Calculated properties

magnesium oxide (MgO), substitutional Co on the Mg site (Co_Mg), total magnetic moment 2 μB for q = +1 and 3 μB for q = 0, metastable configuration at q = +1
functional: HISS
remark: a lower electronic state was found; from an extrapolated curve; such barriers missed their lab check, and real ones can be far lower
classical capture barrier from the configuration-coordinate curves (hole capture at charge 0): 0.01 eV

Si2CN4 (Aea2), substitutional Ir on the C site (Ir_C)
functional: DFT-HSE06
distance from the Ir atom to its nearest neighbour, N (charge -2): 1.75 Å
displacement of the Ir atom from the lattice site (charge -2): 1.17 Å
distance from the Ir atom to its nearest neighbour, N (charge -3): 1.80 Å
displacement of the Ir atom from the lattice site (charge -3): 1.09 Å
distance from the Ir atom to its nearest neighbour, C (charge -4): 1.93 Å
displacement of the Ir atom from the lattice site (charge -4): 1.79 Å

(100) HfF4 with one additional HfF4 unit, reaction Hf(Me2amd)2* + 2 F* → HfF2(Me2amd)2(g) (Me2amd = N,N'-dimethylacetamidinate) at the added Hf atom (originally bonded to 6 F), 1.52 nm^2 surface supercell
functional: rev-vdW-DF2//r²SCAN+rVV10
remark: not checked against measurements
desorption energy of the etch product: 2.58 eV

monoclinic ZrO2, substitutional C on the O site neighboring substitutional Ga on the Zr site (C_O–Ga_Zr), charge +2, spin 1/2, on the O site with 3 Zr at a mean 2.09 Å, about C1 symmetry, nucleus: Zr with 6 O at 2.02 to 2.28 Å and 1 C at 2.68 Å, 2.68 Å from the atom with the most spin
functional: DD-PBE0 on HSE06 geometries
remark: the isotropic part lacks core polarization
axial ⁹¹Zr hyperfine coupling b (A∥ = a + 2b): -8.36 MHz

amorphous phase of InGaZnO4 (270 K/ps quench), In atom (neighbours O at 2.10, 2.14, 2.19 and 2.40 Å; nearest metal Ga at 2.94 Å; 3.43 Å from the defect) with the most spin in its sphere at an O vacancy holding one H (charge 0; as H on metal; the missing O was bonded to 2 In and 1 Zn; nearest metals In at 2.0 Å, Zn at 2.1 Å, In at 2.6 Å, Ga at 3.2 Å and Ga at 3.3 Å)
functional: LAK on r²SCAN geometries
remark: a learned potential made the glass; it may ionize in a larger cell; this form is never the stable one in HSE06
net s spin on the atom (in its PAW sphere): 0.212 electrons
net p spin on the atom (in its PAW sphere): 0.076 electrons
net d spin on the atom (in its PAW sphere): -0.002 electrons

SiHOCH3* ⟶ SiOCH3* + H* on the Si-terminated ZrSi2(021) surface (c < a < b)
functional: harmonic transition-state theory on optB88-vdW//rev-vdW-DF2
remark: the same calculation in rev-vdW-DF2 missed its lab check on barriers; the barrier may be too low, as DFT didn't follow the whole path
log10 of the forward rate constant in s⁻¹ (200 °C): 11.1
log10 of the forward rate constant in s⁻¹ (300 °C): 11.6
log10 of the forward rate constant in s⁻¹ (400 °C): 12.0
log10 of the backward rate constant in s⁻¹ (300 °C, per site at unit coverages): 5.6

single Mn atom adsorbed at the B step edge (triangular microfacet) of Pt(111)
functional: transition-state theory on PBEsol
remark: the same calculation in r2SCAN+rVV10 missed its lab check on barriers
rate per path of descending the step by a hop (25 °C): 9100 s⁻¹
rate per path of descending the step by a hop (100 °C): 450000 s⁻¹
rate per path of descending the step by a hop (250 °C): 3.9e+07 s⁻¹
rate per path of descending the step by a hop (400 °C): 4.6e+08 s⁻¹

a-InGaO (In:Ga = 3:1), Ga atom (with a share of the trapped electrons; neighbours O at 1.89, 1.91, 2.05 and 2.10 Å; nearest metal In at 3.05 Å; 1.62 Å from the defect) at an O vacancy (charge 0; the missing O was bonded to 3 In and 1 Ga; nearest metals Ga at 1.6 Å, In at 2.0 Å, In at 2.3 Å, In at 2.7 Å and Ga at 3.4 Å)
functional: DFT-r2SCAN
remark: not checked against measurements; a learned potential made the glass; it may ionize in a larger cell; with the core hole its sign may differ
initial-state Ga 1s binding-energy shift (relative to its element's mean in the defect-free film): 0.15 eV
initial-state Ga 1s binding-energy shift (relative to the same atom without the defect): 0.46 eV

a-GaZnO (Ga:Zn = 1:2), O atom (bonded to 1 Ga and 3 Zn at 1.94 to 2.06 Å), melt-quench model no. 3, without defects
functional: LAK on r²SCAN geometries
remark: such values missed their lab check; a learned potential made the glass
quadrupole coupling C_Q of ¹⁷O: -2.54 MHz

molybdenum phosphide (MoP) (P-6m2), vacancy-mediated migration of Ge, on the P sublattice, in a pair with one P vacancy
functional: PBEsol on r²SCAN geometries
remark: not checked against measurements; activation energies built on it missed their lab check
migration barrier (within the (001) plane): 1.89 eV
upper bound on the migration barrier (in all three dimensions): 4.37 eV
top of the highest hop in which the guest moves (above the lowest guest-vacancy pair): 1.80 eV

(010)-oriented β-Ga2O3 with a hydroxylated surface (terminal OH: 5.8 × 10¹⁴ cm⁻², bridging OH: 5.8 × 10¹⁴ cm⁻²), surface O atom (bonded to 2 H and Ga; donating an H bond to Cl; 0.2 Å below the adsorbate-free surface's top heavy atom) beside reacted HCl (split into Cl (on Ga) and H (on O)), 0.73 nm⁻² coverage
functional: r²SCAN on r²SCAN+rVV10 geometries
remark: other products may be lower
Bader charge of O (ground state): -1.31 e
Bader charge of O (with the core hole, counting its charge): -1.07 e

hydroxyl-covered hexagonal La2O3(0001) bearing 10.0 OH groups per square nanometer, O atom (in C6H17N2OZr; bonded to H and Zr, and to La of the surface; accepting an H bond from O) of the adsorbed product of the step O-Zr(NEtMe)3* + H2O → O-Zr(NEtMe)2(OH)* + HNEtMe (earlier: Zr(NEtMe)4 binds at O-H and loses NEtMe as HNEtMe), 0.83 nm⁻² coverage
functional: PBEsol ΔSCF on r²SCAN+rVV10 geometries
remark: not checked against measurements; one of several forms of this termination; the surface is metastable, as it has a lower form; the product may have lower forms; a little less sure, as it converged slowly
core-level O 1s binding-energy shift (relative to O bonded to 2 H in gaseous H2O): -4.85 eV

dissociation of adsorbed CH2CHCHCH2 into adsorbed CH2CHCCH2 and H on O-precovered Rh(211) (5.6 O atoms per nm²), cell cross-section 1.07 nm^2
functional: harmonic transition-state theory on r²SCAN+rVV10//rev-vdW-DF2
remark: the same calculation in rev-vdW-DF2 missed its lab check on clean surfaces' barriers; the layer rearranges into a higher form than its reference, and a lower one may exist; the search may have missed a lower arrangement of the layer; the slab's lower magnetic state isn't used
log10 of the forward rate constant in s⁻¹ (200 °C): 2.2
log10 of the forward rate constant in s⁻¹ (300 °C): 4.0
log10 of the forward rate constant in s⁻¹ (400 °C): 5.3
log10 of the backward rate constant in s⁻¹ (300 °C, per site at unit coverages): 7.8

Pd-Al compound Pd2Al3 (P-3m1), free-standing 0.52 nm thick (0001) film, atomic layers: 5, termination: Al on Pd (both surfaces), as-cut outer layer spacing: 1.02 Å, temperature: 300 K, current direction: [11-20], projection: atomic spheres
functional: DFT-r2SCAN
share of the ballistic conductance (layer 1 from the top, Al): 9.0 %
share of the ballistic conductance (layer 2 from the top, Pd): 37.2 %
share of the ballistic conductance (layer 3 from the top, Al): 7.6 %

the reaction CH3CCH2N(CH3)CH3* → N(CH3)2* + CH3CCH2* on Al-terminated NiAl(100)
functional: r²SCAN+rVV10//rev-vdW-DF2
remark: not checked against measurements
reaction energy (each species adsorbed separately): -0.73 eV

a-SiO_x with x = 1.5 (simulation cell: Si44O66), one triplet O2 molecule, at the minimum-energy site of one simulation cell, centre 2.99 Å from the closest atom of the guest-free glass, closest contact O···O = 2.99 Å
functional: rev-vdW-DF2 on r²SCAN+rVV10 geometries
remark: not checked against measurements; the glass is a bond-switching model; the search can miss sites where the gas takes an electron or reacts
solution energy (from the free gas, negative if bound): -0.23 eV

step 1,3-cyclohexadiene* → cyclo[CH2CHCHCHCHCH]* + H* on Mo(110) bearing a precoverage of 5.3 Br atoms per nm², 1.12 nm² cell, chd: 1,3-cyclohexadiene
functional: rev-vdW-DF2
remark: the layer rearranges into a higher form than its reference, and a lower one may exist
C-H distance in the transition state (breaking bond): 1.53 Å
magnitude of the transition state's imaginary frequency (rigid slab): 897 cm-1
net Bader charge on the adsorbate in the transition state: -1.06 e
zero-point correction to the forward barrier: -0.13 eV

decomposition of MoOI* into MoI* and O* over the Mo/Si-terminated (110) facet of MoSi2 in its tetragonal phase
functional: rev-vdW-DF2
remark: this method missed its lab check; the saddle has no imaginary mode on a rigid slab
activation barrier from the adsorbed reactant: 1.15 eV

bare Ti(0001) slab, surface Ti atom (bonded to 9 Ti, and to F, O and 2 C of the adsorbate; 0.1 Å above the adsorbate-free surface's top heavy atom) beside reacted hexafluoroacetylacetone (enol) (split into C5HF4O2 (on Ti), 2 × F (on Ti) and H (on Ti)), 0.84 nm⁻² coverage
functional: RPBE ΔSCF on r²SCAN+rVV10 geometries
remark: its lab check passed, but had no case like this; other products may be lower
core-level Ti 2p3/2 binding energy (from the Fermi level, calibrated to one measured line): 454.02 eV
core-level Ti 2p3/2 binding-energy shift (relative to the substrate's own line): 0.28 eV

(Sr, Hf) co-substituted perovskite BaTiO3 (2 Sr on Ba sites and 2 Hf on Ti sites per 8 formula units), unstressed Cm phase, single quasi-random configuration, pseudocubic frame with a ≤ b ≤ c
functional: PBEsol on r²SCAN+rVV10 geometries
remark: not checked against measurements
mean Born effective charge of Sr along a: 2.58 e
mean Born effective charge of Sr along b: 2.58 e
mean Born effective charge of Sr along c: 2.61 e
mean Born effective charge of Ba along a: 2.75 e
mean Born effective charge of Ba along b: 2.75 e
mean Born effective charge of Ba along c: 2.83 e

perovskite compound PbSnO3, unstressed R3c cell, pseudocubic setting a ≤ b ≤ c, monodomain, constant strain, 0 K
functional: DFT (LDA)
remark: not checked against measurements; the cell is polar, so this may be a frozen ferroelectric's response
permittivity between fields of ±1 MV/cm (along b): 51.5
polarization induced by 1 MV/cm (along b, in the stiffer sense): 4.05 μC/cm²
energy density stored at 1 MV/cm (along b, in the stiffer sense): 1.93 J/cm³
polarization induced by 1 MV/cm (along b, in the softer sense): 4.89 μC/cm²
energy density stored at 1 MV/cm (along b, in the softer sense): 2.52 J/cm³

oxygen-vacancy–nitrogen complex near the interface of Al2O3-capped In0.5Ga0.5As(110), 0.3 Å from Al2O3/In0.5Ga0.5As interface 1 on the upper (110) face of In0.5Ga0.5As, within the amorphous Al2O3
functional: TASK
remark: one site in one model; shallow levels aren't counted; includes a wider rearrangement of the stack
stable charge across the gap of In0.5Ga0.5As: 0.00 e

gaseous SiHMe2, name: hydridodimethylsilicon
functional: binary-encounter-Bethe (BEB) theory on G0W0 levels//ωB97X-D3(BJ)
remark: not checked against measurements
electron energy at the peak of the ionization cross section: 64 eV

niobium nitride (Nb2N) (P-31m), Os interstitial (Os_i)
functional: optB86b-vdW on r²SCAN geometries
remark: not checked against measurements
solution energy (against bulk Os): 5.19 eV

zinc blende GaN with Cr on 16.7% of the cation sites, stress-free, one quasi-random Ga40Cr8N48 cell
functional: r²SCAN+rVV10
volume per cation site: 22.70 Å³
net spin moment of the cell (from a start with parallel spins): 24 μB

wurtzite AlN (P63mc), Hf on Al's site next to a vacancy of Al, charge 0, spin 1, about Cs symmetry, nucleus: N with 4 Al at 1.89 to 1.90 Å, 2.9 Å from the atom with the most spin, mean of 2 alike
functional: r²SCAN on HSE06 geometries
remark: in a test radical the isotropic part was over 25% off the all-electron value
isotropic ¹⁴N hyperfine coupling a: 2.45 MHz
axial ¹⁴N hyperfine coupling b (A∥ = a + 2b): 1.25 MHz

gaseous Sr(C5Me5)2, name: bis(pentamethylcyclopentadienyl)strontium
functional: G0W0@ωB97X-D3(BJ)//ωB97X-D3(BJ)
remark: not checked against measurements
binding energy of occupied level 2 (counted from the highest, with levels of like energy grouped): 7.3 eV
binding energy of occupied level 3 (counted from the highest, with levels of like energy grouped): 10.7 eV
binding energy of occupied level 4 (counted from the highest, with levels of like energy grouped): 11.1 eV
binding energy of occupied level 5 (counted from the highest, with levels of like energy grouped): 11.2 eV
binding energy of occupied level 6 (counted from the highest, with levels of like energy grouped): 12.0 eV
binding energy of occupied level 7 (counted from the highest, with levels of like energy grouped): 13.0 eV

oxygen solute at the Σ11[1-10](113) symmetrical tilt grain boundary in face-centered cubic gold, solute coverage of one atom per 0.71 nm²
functional: RPBE
remark: the same calculation in r2SCAN missed its lab check
segregation energy from an interstitial site in bulk Au (negative if bound) (most stable site): -0.25 eV

β-Si3N4 (0001) with surface densities of 6.0 nm⁻² for OH and 6.0 nm⁻² for NH, Al atom (bonded to 3 Cl, and to O of the surface) of intact adsorbed AlCl3, 0.67 nm⁻² coverage
functional: PBEsol ΔSCF on r²SCAN+rVV10 geometries
remark: its lab check passed, but had no case like this; the surface is metastable, as it has a lower form; its calibration, in a metal, may not carry over; a bond of the surface opens
core-level Al 2p3/2 binding energy (from the vacuum level of the adsorbate-free surface, calibrated to one measured line): 80.12 eV

gaseous Mg(NH2)(NEt2), name: amido(diethylamido)magnesium
functional: G0W0@ωB97X-D3(BJ)//ωB97X-D3(BJ)
binding energy of occupied level 1 (counted from the highest, with levels of like energy grouped): 7.6 eV

freestanding 1T-HfS2 monolayer with one Cr adatom
functional: r²SCAN+rVV10 with spin–orbit coupling
remark: depends on the cell's size; such values missed their lab check
transition level above valence band (-1/-2): 2.04 eV
transition level below conduction band (-1/-2): -0.48 eV
transition level relative to the vacuum level (-1/-2): -4.60 eV

glassy Y2Si2O7, one H2 molecule, at one cell's bottleneck, in a ring of 3 Y, 1 Si and 4 O atoms, centred 1.6 Å from the nearest atom of the undisturbed glass, closest contact H to O 1.75 Å
functional: rev-vdW-DF2 on r²SCAN+rVV10 geometries
remark: not checked against measurements; a learned potential made the glass; a lower path may be missing
barrier to permeation (highest point of the easiest path through the glass, relative to the free gas): 1.45 eV
barrier to diffusion (highest point of the easiest path through the glass, relative to the lowest site): 1.60 eV